Relaxed structures from a DFT study of a free-standing (01-11) film of 6 cation layers cut from hexagonal (P-3m1) La2O3; indexed on a 3.9 × 3.9 × 6.1 Å cell, 2×1 cell, with 1 NH3 taken up on each face per 55 Å² cell

They can include metastable forms, forms that only their symmetry keeps from distorting, and reference structures, such as a clean host or a free molecule. Many lattices were held, and may come from another functional. Learned potentials proposed many of the starting structures, and made any amorphous part.

A film (6 H, 24 La, 2 N and 36 O atoms), relaxed in r2SCAN+rVV10:
68
Lattice="7.8549 0 0 1.9637 6.9654 0 0 0 34.5" pbc="T T F"
H 8.575 3.424 6.995
H 6.956 3.38 7.113
H 7.813 6.694 7.385
N 7.811 3.343 7.666
O 7.864 6.954 8.31
O 2.006 0.065 8.712
La 7.985 1.209 9.183
La 3.902 1.236 9.406
O 2.178 3.003 9.805
O 5.62 3.094 9.831
La 7.847 4.779 9.764
La 3.946 4.924 9.873
O 1.861 5.994 10.383
O 6.012 6.037 10.451
O 7.858 1.649 11.485
O 3.921 1.567 11.7
La 5.896 2.768 12.245
La 1.955 2.763 12.256
O 3.918 4.712 12.328
O 7.872 4.613 12.447
La 1.946 6.481 12.694
La 5.9 6.463 12.799
O 1.922 0.605 13.472
O 5.926 0.621 13.474
O 5.871 3.391 14.548
O 1.982 3.363 14.56
La 7.867 4.483 15.238
La 3.915 4.491 15.274
O 5.893 6.34 15.535
O 1.958 6.294 15.577
La 1.965 1.212 15.755
La 5.888 1.224 15.755
O 3.927 2.362 16.425
O 7.854 2.359 16.402
O 7.847 4.964 17.546
O 3.931 4.973 17.563
La 1.956 6.111 18.208
La 5.895 6.11 18.213
O 1.96 1.018 18.411
O 5.892 1 18.414
La 7.857 2.848 18.702
La 3.922 2.853 18.728
O 5.9 3.947 19.425
O 1.951 3.958 19.419
O 1.971 6.711 20.489
O 5.881 6.704 20.484
La 1.966 0.854 21.19
La 5.886 0.857 21.172
O 3.917 2.69 21.538
O 7.86 2.659 21.6
La 1.965 4.566 21.735
La 5.887 4.561 21.736
O 7.852 5.739 22.346
O 3.927 5.717 22.402
O 1.994 1.325 23.489
O 5.855 1.33 23.471
La 7.851 2.45 24.095
La 3.926 2.473 24.148
O 1.889 4.23 24.212
O 5.963 4.231 24.211
La 7.852 6.217 24.63
La 3.925 6.24 24.676
O 7.855 0.371 25.276
O 3.923 0.361 25.357
H 3.948 1.738 26.803
N 3.949 2.76 26.945
H 3.14 3.003 27.505
H 4.775 3.006 27.476
